DFT results

Q: What does r²SCAN give for cubic MnCs₂Br₆ (Fm3̄m, #225)?
A: The maximum spin magnetic moment on a single atom is 3.270 μ_B.

Task: estimate the PBEsol+D3 result for a neutral In vacancy (site 3 of 6) in monoclinic AlIn₆P₂As₅ (Cm, #8) (42-atom supercell, elemental reference states) (remark: doubtful: it includes the strain energy of another functional's geometry).
Answer: formation enthalpy 3.4 eV

Q: What does SOGGA give for O replacing F in trigonal AgTeF₆ (P3̄1c, #163) (1 of 24 replaced)?
A: The electronic density of states near the Fermi level (within about 0.4 eV) is 0.162 states/eV per atom.

Task: estimate the PET-OMat-S (machine-learned potential) result for FeCo4Ga5 (P4/mmm).
Answer: E_f -0.2 eV per atom

Q: What does r²SCAN give for monoclinic Au₆RhZr₂(001) surface (C2/m, #12) (18.7 Å slab)?
A: The mean nearest-neighbour distance is 2.796 Å, the slab thickness between the outermost nuclei is 17.14 Å and the minimum atomic pair distance r_min is 2.636 Å.

Task: estimate the HSE result for cubic BaSi₂(001) surface (P4₃32, #212) (11.7 Å slab).
Answer: WF 3.0 eV

Q: What does HSEsol+SOC give for hexagonal Al₆Cu₃Sr₂(101̄0) surface (P6̄2m, #189) (20.1 Å slab)?
A: The calculated electronic band gap is 0.0 eV.

Q: What does HISS give for cubic Ga₄Cu₄Ca₃(001) surface (I4̄3m, #217) (11.1 Å slab) (remark: doubtful: it includes the strain energy of another functional's geometry)?
A: The specific surface energy is 1.3 J/m².

Task: estimate the HSE result for tetragonal Ga₂Pt₂Ca (I4/mmm, #139) (remark: doubtful: it includes the strain energy of another functional's geometry).
Answer: E_f -0.9 eV per atom

Task: estimate the HSE result for orthorhombic ordered Ge₀.₆₂₅Si₀.₃₇₅ (Amm2, #38).
Answer: calculated maximum gap around the Fermi energy 0.845 eV and calculated electronic gap between occupied and empty levels 0.845 eV

Q: What does r²SCAN give for Ga substituting for In (site 1 of 2) in In4BSb5 (Cm) (1 in 12)?
A: The electronic density of states near the Fermi level (within about 0.4 eV) is 0.055 states/eV per atom.

Q: What does GGA-PBEsol give for a neutral Mn-on-Ni antisite (site 5 of 5) in tetragonal Ni₁₄MnMo (P4/mmm, #123) (32-site supercell)?
A: The electronic density of states near the Fermi level (within about 0.4 eV) is 1.403 states/eV per atom, the spin polarization P close to the Fermi level is -13.18 %, the net magnetic moment of the simulation cell (spin only) is 16.21 μ_B and the maximum spin magnetic moment on a single atom is 2.968 μ_B.

Task: estimate the HSE result for monoclinic Ni₅CoRh₄(100) surface (C2/m, #12) (12.8 Å slab).
Answer: calculated electronic band gap 0.0 eV

Q: What does r²SCAN give for tetragonal GaLa₅Se₄(100) surface (I4/m, #87) (19.2 Å slab)?
A: The electronic density of states near the Fermi level (within about 0.2 eV) is 0.449 states/eV per atom.

Q: What does HSE give for a sheet of GeSb2Te4 (R3m) (1 layer)?
A: The calculated electronic band gap is 0.6 eV.

Q: What does PBEsol+D3 give for orthorhombic ordered Cd₀.₇₅Hg₀.₂₅Se₀.₇₅S₀.₂₅ (Amm2, #38) (remark: doubtful: it includes the strain energy of another functional's geometry)?
A: The E_f is -0.5 eV per atom.